DFT results

With ωB97X-D3(BJ), we obtain for gaseous TaHCl3 (name: trichlorohydridotantalum) a minimum stockholder (Hirshfeld) spin population at an individual Cl atom of 0.04 and a highest Hirshfeld spin population among the chlorine atoms of 0.08.

With CCSD(T)//PBE0-D3(BJ), we obtain for the gas-phase reaction Ca(NEt2)2 → CaH(NEt2) + EtN=CHMe (remark: not checked against measurements; the saddle lies below the separated products) an enthalpy of activation at 298 K (one step) of 87.5 kJ/mol.

With optB88-vdW//rev-vdW-DF2, we obtain for the reaction Si(CH3)3(OC(CF3)(CHC(CF3)(O)))* → hfac* + Si(CH3)3* on Ru(0001) (hfac: hexafluoroacetylacetonate) (remark: the same calculation in rev-vdW-DF2 missed its lab check) an activation energy from the adsorbed reactant of 1.10 eV and an Ea,app (from the gas-phase reactant) of -1.73 eV.

With HSE06 on r2SCAN geometries, we obtain for an O atom (bonded to 2 In and 2 Zn at 1.95 to 2.19 Å) in amorphous oxide with a metal composition of In:Ga:Zn = 4:2:3 (defect-free, melt-quenched sample 1) (remark: such values missed their lab check; a learned potential made the glass) a ¹⁷O QCC (C_Q) of -2.35 MHz.

Calculations on a coherent rutile TiO2/ZrO2 multilayer with periodic (001) stacking (3 and 1 cation planes in turn, stress-free, space group Imma, the ideal rutile cell's axes a ≤ b) with LDA (remark: the same calculation in PBEsol on the r2SCAN+rVV10 structure missed its lab check) yield an ε∞ along a of 6.43, an ε∞ along b of 6.43 and an ε∞ along c of 7.53.

Calculations on W diffusion via vacancies in trigonal tantalum heminitride (space group #162) (on the Ta sublattice, in a pair with one Ta vacancy) with PBEsol on r2SCAN geometries (remark: the same calculation in r2SCAN missed its lab check) yield an Ea for diffusion at constant cv of 3.61 eV.

With TASK on r2SCAN geometries, we obtain for SiGe (F-43m) with Al on 6.25% of the Si sites (1.5×10²¹ cm⁻³) (ordered alloy, periodic array of neutral dopants, at the undoped r2SCAN lattice, no spin-orbit coupling) (remark: not checked against measurements) a Fermi velocity relative to that of the undoped band, corrected for supercell zone folding of 0.98, an unfolded spectral weight at the Fermi level of 84 %, an aluminum admixture in the band at the Fermi energy of 4.1 % and a host band weight on the substitution site before doping (at the Fermi surface) of 2.5 %.

Calculations on F solute atom at the [001] symmetric tilt Σ5 (210) grain boundary in face-centred cubic Rh (Rh-site substitution, d = 0.9 Å from the GB plane, GB area per solute 0.81 nm²) with r²SCAN (remark: this method missed its lab check) yield a solute segregation energy, referenced to a substitutional site in bulk Rh (negative values favour segregation) of -1.30 eV.

Calculations on the gas-phase dissociation HNO3 → NO2 + OH (parent molecule: nitric acid) with CCSD(T)//ωB97X-D3(BJ) (remark: not checked against measurements) yield a D_0 of 2.03 eV.

With rev-vdW-DF2 on r2SCAN+rVV10 geometries, we obtain for the reaction Hf-O + HBr → Hf-Br + H-O of one molecule with one Hf-O bond in HfO2 glass (attack on the Hf of an HfO7 unit at one 1.92 Å bond chosen for a low saddle point, leaving O shared by 2 Hf with a bridging angle of 113°) (remark: the same calculation in r2SCAN+rVV10 missed its lab check on reaction energies; a learned potential made the glass; other bonds change too; the search is unsure in glasses with a metal; the molecule falls apart with no barrier; the attacked bond doesn't fully break) an energy of reaction from the separated gas molecule and glass, negative when energetically favored of 0.02 eV.

With HSE06, we obtain for isolated zirconium adatom on an unsupported 2H-WS2 monolayer (remark: the same atoms are lower as another defect; such sites, shapes and spins missed their lab check) a total spin magnetisation (q = +2) of 2 μB, a separation between the Zr atom and its closest neighbour, S, for q = +2 of 2.50 Å, an out-of-plane height of Zr above the monolayer's outer atomic plane in the +2 charge state of 1.66 Å, a Bader charge of the Zr atom in charge state +2 of 1.50 e, a total spin magnetisation (q = +1) of 3 μB and a separation between the Zr atom and its closest neighbour, S, for q = +1 of 2.54 Å.

Calculations on scission of surface-bound Mo(CH2CHCH2)(CO) into surface-bound Mo(CH2CHCH2) and CO on Mo(321) with RPBE//rev-vdW-DF2 (remark: the saddle has no imaginary mode on a rigid slab) yield an activation energy from the adsorbed reactant of 0.73 eV.

With r2SCAN-D4//ωB97X-D3(BJ), we obtain for the gas-phase ion-pair formation e⁻ + B(OiPr) → B⁻ + OiPr⁺ (rearranged) + e⁻ (remark: not checked against measurements) a thermochemical threshold at 0 K of 11.25 eV.

Calculations on the reaction C4H9* + H2 → C4H10 + H* at a full inhibitor layer of butanethiol (bound by BuSH → C4H9* + S* + ½ H2; 2.7 per nm²) on W (110), bare (supercell area of 1.48 nm²) with r2SCAN+rVV10 (remark: this method missed its lab check on layers' densities and losses) yield a reaction energy from the separated reactants to the adsorbed products of -0.87 eV, a reaction energy between isolated reactants and isolated products of -0.31 eV and an E_des of the gaseous product of 0.55 eV.

With r2SCAN+rVV10, we obtain for w-Al0.75Sc0.25N:Ga with Ga at 16.7% of cation sites (relaxed lattice parameters and positions (zero stress), one Al28Sc12Ga8N48 SQS, no configurational averaging) (remark: this method missed its lab check) a kt^2 of 12.9 %.

With B2GP-PLYP-D3(BJ)//ωB97X-D3(BJ), we obtain for gaseous AlF2(NH2) (name: amidodifluoroaluminium) an ionization energy without geometry relaxation of 10.75 eV.